crystal & space group & system & theory & remark & result \\
\hline
Cu$_{13}$Pd$_2$ & P$\bar{1}$, no. 2 & Pt substituting for Pd, 1 in 4 & DFT-r2SCAN & - & electronic density of states near the Fermi level (within about 0.4 eV) 0.303 states/eV per atom \\
Bi3As5Te6 & Pm & - & SG4 & - & alloy formation enthalpy from the R$\bar{3}$m parent compounds Bi$_4$Te$_3$ and As$_4$Te$_3$ 18.53 meV atom⁻¹ \\
Ga$_2$Au$_3$Y & P$\bar{1}$, no. 2 & neutral Ga monovacancy (next to 5 Au), 24-atom cell & SOGGA & - & electronic density of states near the Fermi level (within about 0.4 eV) 0.401 states/eV per atom \\
HgMgS$_2$ & - & thin film exposing the (010) face, about 9 Å thick (on the ordered crystal's own axes), with Cd for the outermost Hg & DFT-HSE06 & - & valence band maximum below the vacuum level 6.53 eV \\
Mo$_5$W$_7$ & C2/m, no. 12 & - & HSE12s & - & electronic density of states near the Fermi level (within about 0.4 eV) 0.387 states/eV per atom \\
MoCu$_2$Cl$_6$ & R$\bar{3}$, no. 148 & - & MS-B86bl & - & magnetization M 0.22 μB/atom \\
Al$_5$Ru$_7$Nb$_2$ & P2/m, no. 10 & neutral antisite Nb on the Al sublattice (next to 6 Al and 8 Ru), 28-atom cell & DFT-r2SCAN & doubtful: the average over energy may be far from the value at the Fermi level itself, and can even change the other way & electronic density of states near the Fermi level (within about 0.4 eV) 0.383 states/eV per atom \\
Zn$_2$IrTa & F$\bar{4}$3m, no. 216 & (1 1 0) slab, 6.5 Å film & HISS & - & calculated electronic band gap 0.00 eV \\
Al$_3$Ga$_2$P$_5$ & I$\bar{4}$m2, no. 119 & Ge substituting for P (site 1 of 3), 1 in 25 & DFT-r2SCAN & doubtful & total spin moment m$_s$ of the cell 0.250 μ_B; maximum local spin moment 0.042 μ_B \\
La3Cu & P4/mmm & (110) surface, 10.3 Å film & optB88-vdW & - & work function Φ 2.97 eV \\
CoLaBC & P4/nmm, no. 129 & (0 0 1) slab, 7.7 Å film & DFT-r2SCAN & doubtful & work function Φ 2.60 eV \\
CsKNa2Te2 & C2/m & Pb substituting for Na, 1 in 8 & DFT-HSE06 & doubtful & calculated maximum gap around the Fermi energy 1.288 eV \\